Relaxed structures from a DFT study of interstitial H near the interface of Si3N4 on the polar faces of Al0.25Ga0.75N

They can include metastable forms and reference structures, such as a clean host or a free molecule. Learned potentials proposed many of the starting structures, and made any amorphous part.

A periodic cell (Al20Ga55H22N146Si50, charge +1), relaxed in r2SCAN:
293
Lattice="11.4786 0 0 -0.4415 11.4701 0 -0.3003 -0.2072 23.7841" pbc="T T T"
N 10.304 1.133 0.234
Al 0.701 1.588 0.363
N 0.063 6.619 0.538
N 9.188 4.414 0.665
N 7.035 1.981 0.767
N 0.736 3.521 0.768
N 6.109 5.026 0.773
N 10.638 9.658 0.826
N 4.349 11.068 0.781
N 3.849 2.698 0.866
N 3.13 5.788 0.937
N 8.34 7.368 0.92
N 5.29 8.037 0.914
N 2.175 8.873 0.857
N 1.742 0.349 1.014
N 7.56 10.423 0.984
Ga 8.786 2.515 1.213
Ga 10.176 7.843 1.342
Al 9.35 10.977 1.272
Ga 6.607 0.257 1.381
Ga 5.741 3.192 1.415
Ga 10.966 4.849 1.408
Ga 1.82 7.028 1.374
Ga 3.454 0.871 1.503
Ga 2.571 4.093 1.45
Ga 7.856 5.575 1.454
Al 4.788 6.266 1.46
Ga 7.035 8.638 1.541
Ga 3.95 9.315 1.508
Al 0.895 10.134 1.47
H 0.522 1.709 2.523
N 8.854 2.502 3.225
N 9.299 10.948 3.205
N 6.585 0.193 3.339
N 11.006 4.834 3.317
N 10.142 7.839 3.297
N 3.55 0.938 3.422
N 5.704 3.31 3.36
N 2.611 4.048 3.398
N 7.863 5.537 3.371
N 4.861 6.321 3.375
N 1.773 7.098 3.373
N 6.994 8.611 3.446
N 3.942 9.31 3.429
N 0.916 10.06 3.36
N 0.449 1.736 3.533
Ga 7.044 1.997 3.924
Al 3.082 5.822 3.936
Ga 10.589 9.644 3.946
Ga 1.784 0.386 4.022
Ga 10.113 1.221 3.981
Ga 3.942 2.751 4.007
Ga 0.863 3.567 4.037
Ga 9.241 4.277 3.959
Al 6.124 5.05 3.983
Ga 0.003 6.606 4.003
Ga 8.371 7.336 3.985
Al 5.263 8.07 4.021
Al 2.189 8.831 4.019
Ga 7.513 10.429 3.958
Ga 4.418 11.125 4.049
N 10.129 1.22 5.918
N 7.026 1.948 5.893
N 3.928 2.744 5.941
N 9.286 4.29 5.904
N 6.139 5.034 5.862
N 3.032 5.833 5.856
N 0.001 6.551 5.949
N 8.37 7.352 5.915
N 5.229 8.121 5.896
N 2.203 8.838 5.913
N 10.573 9.647 5.891
N 7.465 10.45 5.911
N 1.744 0.439 5.957
N 0.813 3.548 5.966
N 4.416 11.119 5.993
Al 6.591 0.204 6.54
Ga 8.792 2.493 6.532
Ga 5.707 3.25 6.543
Al 11.01 4.801 6.549
Ga 7.905 5.55 6.506
Ga 4.808 6.313 6.528
Al 1.754 7.082 6.509
Ga 10.144 7.867 6.544
Ga 7.012 8.639 6.51
Al 3.932 9.355 6.538
Ga 3.506 0.956 6.598
Ga 0.422 1.73 6.59
Ga 2.612 4.048 6.558
Ga 0.867 10.121 6.588
Ga 9.245 10.906 6.564
N 6.566 0.209 8.44
N 11.012 4.787 8.436
N 7.85 5.548 8.436
N 1.749 7.087 8.393
N 3.947 9.323 8.422
N 3.454 0.996 8.548
N 8.78 2.496 8.466
N 5.657 3.276 8.496
N 2.639 3.999 8.507
N 4.851 6.309 8.482
N 10.13 7.906 8.481
N 6.97 8.622 8.45
N 0.871 10.181 8.548
N 9.238 10.907 8.507
N 0.443 1.694 8.55
Ga 9.22 4.307 9.043
Ga -0.017 6.599 9.043
Ga 8.337 7.355 9.023
Al 5.246 8.084 9.038
Ga 10.11 1.229 9.127
Ga 7.003 1.99 9.107
Al 3.927 2.751 9.125
Al 6.13 5.026 9.058
Ga 3.045 5.81 9.107
Ga 2.18 8.846 9.13
Ga 7.452 10.401 9.097
Ga 4.339 11.125 9.08
Al 1.745 0.447 9.19
Ga 0.864 3.513 9.152
Ga 10.581 9.686 9.21
N 6.142 4.996 10.948
N 8.354 7.379 10.928
N 5.222 8.081 10.921
N 3.919 2.762 11.02
N 9.205 4.309 10.961
N 2.977 5.837 11.049
N -0.007 6.639 10.961
N 4.276 11.042 11.015
N 1.706 0.453 11.114
N 10.082 1.291 11.067
N 7.05 1.974 11.074
N 0.829 3.491 11.146
N 2.193 8.799 11.09
N 7.443 10.406 11.053
N 10.571 9.752 11.221
Ga 10.976 4.863 11.537
Ga 6.478 0.16 11.6
Al 8.796 2.575 11.586
Ga 5.686 3.229 11.647
Ga 7.871 5.618 11.586
Ga 4.796 6.266 11.562
Ga 10.107 7.899 11.611
Ga 6.992 8.592 11.569
Al 3.94 9.261 11.616
Ga 3.497 0.966 11.722
Al 0.364 1.703 11.669
Al 1.679 7.065 11.687
Ga 2.613 4.054 11.793
Ga 9.139 11.021 11.77
Ga 0.956 10.112 11.875
H 0.227 1.507 13.245
H 3.773 1.139 13.308
N 6.082 -0.007 13.425
N 8.93 2.946 13.389
N 10.786 5.2 13.46
N 8.068 5.771 13.5
N 5.005 6.102 13.459
N 9.985 7.819 13.501
N 6.97 8.281 13.454
N 1.387 7.15 13.555
N 4.053 8.687 13.56
N 5.569 3.144 13.737
N 2.944 4.275 13.667
N 9.006 -0.003 13.806
N 1.58 9.833 13.811
H -0.024 4.535 13.882
Si 9.137 4.565 13.938
H 6.539 3.392 13.968
Si 8.386 7.415 14.004
Si 5.48 7.613 14.043
H 4.26 9.621 13.953
Si -0.222 6.84 14.117
Si 4.547 4.654 14.22
H 0.43 2.654 14.291
Si 2.377 8.342 14.315
Si 5.575 1.335 14.435
H 9.308 10.975 14.357
Si 6.943 11.182 14.49
Si 8.815 1.722 14.564
N 0.538 3.385 15.009
N 7.236 1.383 15.146
Si 2.158 3.898 15.124
Si 0.89 10.607 15.095
N 1.515 0.809 15.37
N 10.66 10.647 15.503
N 9.184 4.319 15.607
N 3.351 2.741 15.721
N 8.444 7.857 15.71
N 4.633 0.463 15.772
N 10.075 1.836 15.761
N 5.667 7.65 15.756
N 6.569 10.176 15.794
N -0.402 6.789 15.869
Si 10.598 3.455 16.025
N 4.692 4.838 15.956
N 2.788 8.048 16.009
Si -0.117 0.809 16.105
Si 3.004 1.18 16.149
H 9.027 5.117 16.208
N 1.931 5.253 16.253
Si 7.012 8.583 16.288
Si 9.783 7.582 16.738
Si 4.351 7.93 16.748
N 1.265 10.03 16.741
Si 4.518 3.348 16.847
Si 5.239 10.864 16.77
H 6.389 2.059 16.925
Si 0.478 5.753 17.002
Si 3.422 5.395 17.056
Si -0.39 10.197 17.124
Si 2.487 9.171 17.441
N 4.222 9.576 17.392
N 11.052 4.211 17.469
N 5.675 2.371 17.592
H 6.767 6.058 17.701
N -0.174 0.316 17.83
N 2.567 1.355 17.802
N 10.279 8.916 17.772
N 9.364 6.438 17.935
N 6.814 0.122 18.027
N 4.03 6.704 17.954
N 7.046 8.754 18.003
N 3.47 4.007 18.069
H 1.989 0.623 18.188
H 8.715 2.163 18.364
N 0.573 6.75 18.443
Si 7.892 6.011 18.648
Si 7.326 10.351 18.713
Si 2.642 2.736 18.803
N 9.573 2.213 18.911
Si 10.011 3.896 18.886
Si 5.894 1.278 19.009
Si 10.287 0.687 19.195
N 8.311 4.445 19.197
Si 10.529 6.518 19.216
N 2.074 8.864 19.182
N 8.93 10.665 19.311
Si 10.07 9.303 19.464
Si 6.454 8.127 19.565
Si 4.234 6.289 19.672
N 4.932 -0.041 19.815
Si 1.57 7.288 19.783
N 1.274 3.036 19.863
N 10.885 4.98 19.922
N 3.745 2.321 20.03
N 5.38 4.916 20.037
N 2.523 5.873 20.117
N 7.462 6.878 20.109
N 4.847 7.927 20.129
N 6.357 2.49 20.241
N 9.867 7.783 20.157
N 6.581 9.759 20.151
Si 7.066 4.067 20.289
N 2.081 0.33 20.375
Si 1.092 4.686 20.426
N -0.077 9.901 20.43
Si 1.666 10.071 20.424
Si 4.857 3.379 20.614
Si 4.732 9.741 20.641
Si 3.716 0.747 20.655
N 10.886 0.948 20.902
Si 1.022 1.585 20.871
H -0.451 10.713 20.931
Si 8.663 7.415 21.314
N 0.677 7.405 21.41
H 0.127 8.264 21.358
N 3.087 9.891 21.523
Si 7.196 10.122 21.738
N 8.251 0.338 21.896
N 7.306 4.358 22.032
H 7.427 0.911 22.103
N 0.776 4.876 22.142
Si 9.698 1.28 22.233
N 9.525 6.074 22.222
N 8.178 8.801 22.158
N 5.483 10.144 22.244
N 4.009 0.927 22.346
N 10.025 3.088 22.295
N 4.489 3.649 22.288
H 5.403 6.158 22.415
N 1.399 2.153 22.49
Si -0.176 6.283 22.495
Si 8.915 4.452 22.669
Si 0.249 3.453 22.821
Si 5.744 4.778 22.806
Si 4.016 10.806 22.812
Si 3.492 2.405 22.947
H 1.933 8.663 23.618
H 10.321 9.427 23.585
H 7.986 7.302 23.693
H 5.012 7.891 23.677
H 7.177 10.04 23.777

A periodic cell (Al20Ga55H22N146Si50, charge +1), relaxed in r2SCAN:
293
Lattice="11.4786 0 0 -0.4415 11.4701 0 -0.3003 -0.2072 23.7841" pbc="T T T"
H 7.294 10.306 0.005
N 10.162 1.21 0.417
N 0.038 6.65 0.525
N 9.166 4.417 0.665
N 6.971 1.988 0.77
N 3.814 2.714 0.831
N 0.735 3.568 0.789
N 6.083 5.03 0.762
N 2.12 8.915 0.839
N 10.57 9.695 0.818
N 4.288 11.086 0.774
N 3.1 5.811 0.937
N 8.303 7.378 0.909
N 5.243 8.047 0.901
N 7.47 10.428 0.992
N 1.592 0.459 1.056
Al 0.335 1.747 1.211
Ga 8.718 2.515 1.213
Ga 10.137 7.868 1.315
Al 9.25 10.979 1.285
Ga 6.536 0.28 1.393
Ga 3.353 0.902 1.431
Ga 5.674 3.196 1.385
Ga 2.566 4.104 1.431
Ga 10.937 4.901 1.375
Ga 7.828 5.578 1.431
Al 4.764 6.272 1.438
Ga 1.787 7.051 1.35
Al 0.836 10.197 1.42
Ga 6.988 8.637 1.528
Ga 3.905 9.331 1.485
N 0.177 1.957 3.141
H 0.988 1.344 3.157
N 8.77 2.524 3.234
N 9.254 10.94 3.214
N 6.565 0.202 3.349
N 5.648 3.314 3.349
N 10.943 4.885 3.291
N 10.104 7.858 3.281
N 0.893 10.003 3.339
N 3.542 0.925 3.393
N 2.574 4.036 3.387
N 7.821 5.549 3.356
N 4.827 6.321 3.362
N 1.739 7.07 3.356
N 6.957 8.612 3.439
N 3.91 9.306 3.418
Ga 10.037 1.239 3.937
Ga 6.992 2.018 3.923
Ga 9.192 4.293 3.94
Al 3.055 5.806 3.914
Ga 10.544 9.643 3.943
Ga 3.903 2.752 4
Ga 0.79 3.618 3.964
Al 6.089 5.05 3.966
Ga -0.042 6.625 3.988
Ga 8.336 7.339 3.968
Al 5.234 8.061 4.01
Al 2.176 8.763 4.001
Ga 7.479 10.422 3.96
Ga 4.436 11.107 4.037
Ga 2.027 0.092 4.137
N 6.113 5.033 5.85
N 3.007 5.827 5.84
N 10.112 1.218 5.876
N 6.996 1.949 5.893
N 3.902 2.738 5.934
N 0.781 3.537 5.906
N 9.26 4.293 5.889
N -0.023 6.552 5.936
N 8.344 7.352 5.903
N 5.203 8.118 5.887
N 2.178 8.834 5.899
N 10.549 9.643 5.886
N 7.439 10.448 5.91
N 1.728 0.42 5.954
N 4.389 11.115 5.984
Al 6.571 0.205 6.539
Ga 8.769 2.496 6.512
Ga 5.684 3.255 6.538
Ga 2.579 4.042 6.533
Al 10.984 4.797 6.525
Ga 7.879 5.55 6.495
Ga 4.784 6.308 6.52
Al 1.731 7.072 6.5
Ga 10.115 7.859 6.538
Ga 6.988 8.635 6.506
Al 3.911 9.348 6.535
Ga 3.507 0.965 6.616
Ga 0.388 1.737 6.552
Ga 0.829 10.086 6.611
Ga 9.222 10.908 6.551
N 6.548 0.207 8.435
N 8.768 2.493 8.447
N 11.001 4.78 8.413
N 7.834 5.545 8.426
N 1.735 7.084 8.382
N 6.954 8.619 8.444
N 3.931 9.32 8.416
N 3.439 0.992 8.547
N 0.431 1.688 8.513
N 5.64 3.275 8.49
N 2.619 3.994 8.485
N 4.835 6.306 8.473
N 10.114 7.902 8.473
N 0.855 10.173 8.548
N 9.223 10.907 8.493
Ga 9.207 4.304 9.031
Ga -0.031 6.593 9.034
Ga 8.321 7.35 9.019
Al 5.232 8.08 9.035
Ga 10.097 1.228 9.114
Ga 6.991 1.991 9.099
Al 3.911 2.753 9.121
Ga 0.849 3.507 9.139
Al 6.116 5.025 9.055
Ga 3.03 5.804 9.098
Ga 2.169 8.838 9.134
Ga 7.438 10.4 9.093
Ga 4.327 11.119 9.086
Al 1.727 0.444 9.183
Ga 10.56 9.681 9.211
N 9.2 4.307 10.948
N 6.134 4.994 10.944
N 8.348 7.375 10.922
N 5.216 8.08 10.916
N 3.91 2.759 11.011
N 2.971 5.833 11.039
N -0.011 6.635 10.95
N 7.437 10.406 11.047
N 4.27 11.041 11.015
N 1.691 0.447 11.097
N 10.076 1.29 11.052
N 7.046 1.976 11.063
N 0.823 3.486 11.131
N 2.188 8.797 11.089
N 10.562 9.749 11.216
Ga 10.971 4.86 11.532
Ga 6.472 0.163 11.598
Al 8.793 2.575 11.581
Ga 5.678 3.225 11.642
Ga 7.865 5.615 11.585
Ga 4.79 6.266 11.561
Ga 10.102 7.892 11.608
Ga 6.988 8.59 11.566
Al 3.936 9.26 11.619
Ga 3.479 0.961 11.723
Al 0.356 1.7 11.663
Al 1.675 7.061 11.684
Ga 2.609 4.051 11.79
Ga 9.134 11.022 11.77
Ga 0.949 10.109 11.878
H 0.226 1.501 13.238
H 3.702 1.115 13.295
N 6.097 0.013 13.425
N 8.944 2.944 13.383
N 6.979 8.281 13.449
N 10.794 5.199 13.453
N 8.075 5.769 13.496
N 5.01 6.109 13.454
N 9.992 7.816 13.496
N 1.395 7.148 13.55
N 4.059 8.692 13.559
N 5.58 3.143 13.73
N 2.953 4.277 13.659
N 9.025 -0.005 13.801
N 1.576 9.83 13.811
H 6.551 3.397 13.949
H -0.016 4.533 13.876
Si 9.147 4.565 13.936
Si 8.394 7.415 14.007
Si 5.489 7.617 14.044
H 4.262 9.626 13.956
Si -0.214 6.84 14.118
Si 4.556 4.657 14.215
H 0.446 2.651 14.297
Si 2.383 8.342 14.317
H 9.326 10.973 14.356
Si 5.614 1.347 14.455
Si 6.961 11.184 14.487
Si 8.842 1.723 14.566
N 0.551 3.391 15.004
N 7.266 1.386 15.15
Si 2.172 3.901 15.122
Si 0.897 10.608 15.102
N 1.529 0.81 15.37
N 10.67 10.653 15.521
N 9.198 4.319 15.603
N 3.371 2.744 15.709
N 8.46 7.859 15.71
N 4.66 0.47 15.769
N 10.096 1.839 15.766
N 5.685 7.656 15.755
N 6.587 10.179 15.789
N 4.709 4.842 15.945
N -0.387 6.794 15.867
Si 10.615 3.46 16.027
N 2.804 8.049 16.006
Si -0.098 0.812 16.126
Si 3.024 1.182 16.14
H 9.036 5.114 16.208
N 1.948 5.258 16.246
Si 7.032 8.59 16.293
Si 9.8 7.588 16.744
Si 4.368 7.934 16.747
N 1.28 10.026 16.743
Si 4.539 3.352 16.84
Si 5.265 10.867 16.775
H 6.425 2.074 16.929
Si 0.496 5.756 17.003
Si 3.441 5.4 17.051
Si -0.371 10.201 17.141
Si 2.505 9.172 17.446
N 4.24 9.581 17.385
N 11.069 4.216 17.467
N 5.697 2.375 17.584
H 6.796 6.054 17.694
N 2.594 1.355 17.789
N 10.294 8.921 17.785
N -0.148 0.319 17.851
N 9.387 6.439 17.937
N 6.846 0.125 18.03
N 4.051 6.708 17.951
N 7.076 8.768 18.007
N 3.492 4.011 18.055
H 2.029 0.621 18.189
N 0.597 6.754 18.439
H 8.742 2.146 18.461
Si 7.917 6.001 18.646
Si 7.363 10.362 18.729
Si 2.662 2.74 18.786
Si 10.048 3.894 18.899
Si 5.915 1.282 19.008
N 9.626 2.212 18.962
N 8.341 4.436 19.193
Si 10.555 6.52 19.218
N 2.1 8.86 19.184
Si 10.346 0.69 19.252
N 8.968 10.676 19.349
Si 10.101 9.304 19.485
Si 6.488 8.13 19.567
Si 4.263 6.287 19.671
N 4.968 -0.051 19.812
N 1.282 3.038 19.811
Si 1.597 7.281 19.785
N 10.914 4.987 19.927
N 3.784 2.318 19.994
N 5.412 4.913 20.025
N 2.553 5.87 20.12
N 7.487 6.871 20.103
N 4.88 7.931 20.126
N 6.383 2.485 20.234
N 9.891 7.781 20.165
N 6.624 9.76 20.167
Si 7.094 4.055 20.286
N 2.127 0.326 20.36
Si 1.117 4.671 20.442
N -0.041 9.898 20.446
Si 1.704 10.071 20.426
Si 3.759 0.751 20.646
Si 4.879 3.379 20.611
Si 4.769 9.742 20.651
Si 1.11 1.607 20.889
N 10.969 0.949 20.975
H -0.402 10.714 20.954
Si 8.684 7.392 21.315
N 0.699 7.391 21.409
H 0.157 8.256 21.363
N 3.123 9.883 21.528
Si 7.246 10.108 21.757
N 8.337 0.306 21.968
N 7.334 4.334 22.029
N 0.774 4.856 22.158
N 9.537 6.048 22.212
N 8.201 8.768 22.175
N 4.048 0.945 22.332
H 7.525 0.86 22.265
Si 9.774 1.279 22.316
N 10.09 3.058 22.347
N 4.494 3.654 22.272
N 5.519 10.155 22.261
N 1.64 2.297 22.39
H 5.454 6.155 22.399
Si -0.17 6.263 22.478
Si 8.944 4.425 22.669
Si 5.752 4.762 22.787
Si 4.036 10.831 22.799
Si 3.406 2.42 22.887
Si 0.354 3.383 22.851
H 1.896 8.687 23.6
H 10.237 9.461 23.576
H 7.947 7.328 23.68
H 4.972 7.898 23.663

A periodic cell (Al20Ga55H22N146Si50, charge -1), relaxed in r2SCAN:
293
Lattice="11.4786 0 0 -0.4415 11.4701 0 -0.3003 -0.2072 23.7841" pbc="T T T"
H 7.326 10.303 0.02
N 10.165 1.219 0.481
N 0.021 6.62 0.539
N 9.165 4.42 0.682
N 2.094 8.8 0.707
N 4.385 11.112 0.726
N 1.566 0.473 0.831
N 6.989 2.001 0.788
N 3.828 2.691 0.848
N 0.74 3.536 0.841
N 6.082 5.038 0.776
N 8.297 7.391 0.928
N 5.2 8.078 0.948
N 10.612 9.701 0.857
N 3.101 5.779 0.963
N 7.493 10.424 1.008
Ga 8.732 2.509 1.246
Al 0.379 1.696 1.345
Ga 10.146 7.889 1.331
Al 9.276 10.965 1.324
Ga 6.553 0.283 1.404
Ga 5.668 3.186 1.403
Ga 10.942 4.883 1.4
Ga 7.827 5.589 1.446
Ga 1.787 7.028 1.357
Al 0.979 10.221 1.427
Ga 3.315 0.788 1.456
Ga 2.585 4.071 1.465
Al 4.751 6.295 1.457
Ga 6.951 8.645 1.547
Ga 3.777 9.421 1.519
H 2.58 10.577 2.102
N 9.21 10.945 3.245
N 0.348 1.759 3.271
N 8.783 2.52 3.26
N 10.958 4.851 3.316
N 10.093 7.841 3.298
N 6.515 0.208 3.365
N 3.479 0.992 3.421
N 5.658 3.325 3.365
N 2.566 4.065 3.417
N 7.82 5.549 3.372
N 4.824 6.323 3.384
N 1.73 7.123 3.368
N 0.811 10.075 3.373
N 6.951 8.613 3.462
N 3.921 9.285 3.487
Ga 1.677 0.442 3.926
Ga 10.09 1.244 3.942
Ga 6.986 2.01 3.924
Al 3.036 5.839 3.916
Ga 10.523 9.651 3.938
Ga 3.896 2.768 3.997
Ga 0.798 3.519 3.963
Ga 9.196 4.29 3.95
Al 6.084 5.055 3.974
Ga -0.035 6.619 3.986
Ga 8.33 7.345 3.973
Al 5.225 8.068 4.029
Al 2.134 8.872 4
Ga 7.44 10.439 3.965
Ga 4.322 11.138 4.023
N 1.683 0.466 5.908
N 10.09 1.231 5.902
N 6.982 1.959 5.906
N 3.891 2.762 5.948
N 0.768 3.547 5.926
N 9.248 4.303 5.906
N 6.105 5.042 5.865
N 2.993 5.849 5.854
N -0.035 6.561 5.946
N 8.333 7.359 5.918
N 5.199 8.12 5.917
N 2.154 8.854 5.912
N 10.517 9.652 5.902
N 7.413 10.458 5.927
N 4.363 11.134 5.992
Al 6.538 0.215 6.529
Ga 8.754 2.502 6.51
Ga 5.666 3.26 6.535
Ga 2.563 4.058 6.522
Al 10.978 4.806 6.52
Ga 7.869 5.56 6.496
Ga 4.77 6.317 6.519
Al 1.716 7.1 6.491
Ga 10.108 7.873 6.534
Ga 6.977 8.645 6.506
Al 3.891 9.366 6.513
Ga 0.82 10.147 6.545
Ga 9.2 10.92 6.544
Ga 3.448 0.968 6.557
Ga 0.378 1.742 6.56
N 6.532 0.219 8.439
N 10.987 4.793 8.421
N 7.823 5.556 8.437
N 1.722 7.097 8.386
N 3.918 9.331 8.414
N 3.417 1.005 8.53
N 0.412 1.704 8.537
N 8.753 2.506 8.458
N 5.629 3.286 8.499
N 2.605 4.01 8.49
N 4.823 6.314 8.484
N 10.103 7.911 8.481
N 6.945 8.628 8.456
N 0.841 10.195 8.528
N 9.206 10.919 8.502
Ga 9.195 4.314 9.028
Ga -0.042 6.605 9.027
Ga 8.312 7.361 9.015
Al 5.218 8.093 9.024
Ga 10.083 1.239 9.11
Ga 6.977 2 9.091
Al 3.894 2.759 9.1
Ga 0.837 3.52 9.132
Al 6.104 5.034 9.051
Ga 3.017 5.817 9.09
Ga 2.15 8.861 9.107
Ga 7.423 10.412 9.084
Ga 4.303 11.137 9.059
Al 1.714 0.457 9.168
Ga 10.555 9.696 9.186
N 6.126 5.005 10.947
N 8.341 7.383 10.926
N 5.207 8.091 10.915
N 3.899 2.769 11.003
N 9.191 4.316 10.954
N 2.961 5.845 11.04
N -0.02 6.645 10.952
N 7.427 10.414 11.049
N 4.259 11.052 11.005
N 1.684 0.458 11.098
N 10.065 1.3 11.058
N 7.036 1.984 11.066
N 0.814 3.499 11.136
N 2.176 8.809 11.08
N 10.555 9.758 11.212
Ga 10.964 4.87 11.526
Ga 6.46 0.17 11.587
Al 8.783 2.582 11.579
Ga 5.666 3.233 11.628
Ga 7.858 5.623 11.583
Ga 4.78 6.277 11.552
Ga 10.096 7.904 11.6
Ga 6.98 8.599 11.56
Al 3.924 9.271 11.602
Ga 3.474 0.972 11.708
Al 0.348 1.711 11.655
Al 1.667 7.075 11.675
Ga 2.6 4.062 11.78
Ga 9.128 11.028 11.754
Ga 0.94 10.12 11.866
H 0.224 1.514 13.232
H 3.73 1.132 13.289
N 6.089 0.013 13.42
N 8.94 2.95 13.387
N 6.976 8.286 13.448
N 10.79 5.206 13.454
N 8.071 5.774 13.5
N 5.003 6.116 13.451
N 1.391 7.157 13.548
N 9.989 7.822 13.494
N 4.055 8.699 13.553
N 5.571 3.149 13.724
N 2.948 4.282 13.655
N 9.019 0.002 13.803
N 1.571 9.836 13.815
H 6.544 3.399 13.94
H -0.02 4.539 13.872
Si 9.145 4.57 13.936
H 4.258 9.633 13.947
Si 8.393 7.42 14.004
Si 5.485 7.624 14.04
Si -0.217 6.847 14.116
Si 4.551 4.663 14.208
H 0.44 2.654 14.293
Si 2.38 8.349 14.315
Si 5.596 1.348 14.444
H 9.317 10.976 14.355
Si 6.952 11.191 14.481
Si 8.835 1.726 14.565
N 0.548 3.393 15.001
N 7.255 1.392 15.139
Si 2.169 3.905 15.117
Si 0.893 10.61 15.108
N 1.522 0.812 15.372
N 10.668 10.654 15.532
N 9.198 4.324 15.604
N 3.368 2.745 15.702
N 8.463 7.863 15.71
N 4.654 0.47 15.769
N 10.092 1.841 15.767
N 5.685 7.661 15.751
N 6.584 10.183 15.782
N 4.704 4.845 15.938
N -0.387 6.798 15.867
Si 10.613 3.462 16.028
N 2.804 8.051 16.003
Si -0.103 0.814 16.137
Si 3.019 1.185 16.141
H 9.042 5.118 16.211
N 1.944 5.261 16.24
Si 7.033 8.595 16.289
Si 9.803 7.591 16.75
Si 4.368 7.934 16.746
N 1.283 10.029 16.748
Si 4.535 3.355 16.835
Si 5.267 10.872 16.778
H 6.427 2.082 16.918
Si 3.438 5.403 17.048
Si 0.496 5.758 17.005
Si -0.367 10.206 17.154
N 4.242 9.582 17.38
N 11.072 4.215 17.466
Si 2.505 9.169 17.453
N 5.699 2.381 17.573
H 6.814 6.047 17.685
N 2.585 1.365 17.785
N 10.299 8.923 17.792
N -0.145 0.324 17.86
N 9.398 6.438 17.939
N 4.051 6.708 17.947
N 6.857 0.133 18.022
N 3.487 4.015 18.045
N 7.087 8.775 17.997
H 2.034 0.628 18.197
N 0.605 6.752 18.439
H 8.741 2.143 18.517
Si 7.927 5.994 18.647
Si 7.377 10.37 18.724
Si 2.668 2.744 18.791
Si 10.06 3.892 18.91
Si 5.914 1.292 19.005
N 9.646 2.212 18.976
N 8.353 4.432 19.197
Si 10.567 6.518 19.226
N 2.102 8.854 19.184
Si 10.366 0.693 19.285
N 8.982 10.68 19.355
Si 10.111 9.303 19.499
Si 6.505 8.133 19.564
Si 4.275 6.284 19.673
N 4.977 -0.05 19.786
N 1.295 3.037 19.819
Si 1.602 7.274 19.796
N 10.929 4.984 19.93
N 3.819 2.312 19.962
N 5.42 4.908 20.015
N 2.565 5.868 20.127
N 7.498 6.867 20.094
N 4.897 7.931 20.11
N 6.401 2.486 20.228
N 9.897 7.777 20.167
N 6.648 9.761 20.155
Si 7.107 4.055 20.3
N 2.139 0.331 20.354
N -0.025 9.896 20.449
Si 1.723 10.075 20.433
Si 1.123 4.659 20.475
Si 3.774 0.75 20.639
Si 4.892 3.376 20.62
Si 4.785 9.748 20.64
Si 1.128 1.606 20.915
N 10.988 0.945 21
H -0.385 10.705 20.972
Si 8.693 7.379 21.323
N 0.699 7.371 21.41
H 0.165 8.24 21.375
N 3.15 9.896 21.506
Si 7.263 10.103 21.76
N 8.369 0.291 22.003
N 7.342 4.332 22.037
N 0.769 4.838 22.183
N 9.54 6.034 22.208
N 8.205 8.755 22.163
N 5.542 10.155 22.227
N 4.081 0.956 22.306
N 4.504 3.651 22.273
H 7.566 0.828 22.355
Si 9.803 1.265 22.389
N 1.675 2.319 22.386
N 10.106 3.046 22.378
H 5.464 6.145 22.396
Si -0.172 6.247 22.509
Si 8.951 4.411 22.695
Si 5.755 4.757 22.811
Si 4.08 10.848 22.796
Si 3.423 2.405 22.917
Si 0.373 3.358 22.904
H 1.865 8.496 23.477
H 10.307 9.489 23.617
H 7.936 7.339 23.701
H 4.913 7.94 23.712
